crystal & space group & method & remark & net magnetic moment μ [μ_B/atom] \\
\hline
GeBO3 & C2 & r2SCAN & - & 0.00 \\
Fe$_{2}$WO$_{6}$ & No. 60 & r²SCAN+U & - & 0.00 \\
Y$_{2}$Ge$_{3}$N$_{6}$ & No. 43 & r2SCAN & - & 0.00 \\
carbon dioxide & No. 4 & optB86b-vdW & - & 0.00 \\
ZnSi$_{2}$Bi$_{2}$ & No. 1 & r²SCAN+rVV10 & - & 0.00 \\
SrZnNiO$_{3}$ & No. 26 & r²SCAN+U & - & 0.06 \\
CrFeNi$_{2}$ & No. 12 & r2SCAN & - & 1.14 \\
LaGe3N5 & P212121 & r2SCAN & - & 0.00 \\
In$_{4}$SnTe$_{3}$ & No. 140 & r²SCAN+rVV10 & - & 0.00 \\
MgGa$_{2}$TiO$_{6}$ & No. 33 & r²SCAN+rVV10 & - & 0.00 \\
AgCoBr3 & R3c & r²SCAN+rVV10 & - & 0.00 \\
ZnAlSnSb$_{3}$ & No. 156 & r²SCAN+rVV10 & - & 0.00 \\
CuCo$_{3}$O$_{4}$ & No. 121 & r²SCAN+U & - & 0.00 \\
SrIrO$_{4}$ & No. 57 & r2SCAN & - & 0.00 \\
Zn$_{4}$SbSe$_{2}$I & No. 121 & r²SCANh & - & 0.00 \\
La$_{4}$O$_{5}$ & No. 164 & r2SCAN & - & 0.03 \\
Sr$_{4}$Be$_{3}$Si$_{20}$ & No. 223 & r2SCAN & - & 0.00 \\
MoMnSb$_{2}$ & No. 11 & r2SCAN & - & 0.00 \\
AlCrGeSe$_{5}$ & No. 2 & r²SCAN+rVV10 & - & 0.00 \\
Cu$_{7}$Ge$_{8}$Sb$_{5}$S$_{24}$ & No. 1 & optB86b-vdW & - & 0.00 \\
MgSb2S4 & Pnma & r²SCAN+rVV10 & - & 0.00 \\
CrCo$_{3}$Ga$_{8}$ & No. 123 & r2SCAN & the magnetic order is undecided & 0.31 \\
CrSi$_{2}$O$_{5}$ & No. 12 & r²SCAN+U & - & 0.00 \\
Ti$_{3}$Ag$_{2}$Ge$_{3}$ & No. 63 & r2SCAN & the magnetic order is undecided & 0.01 \\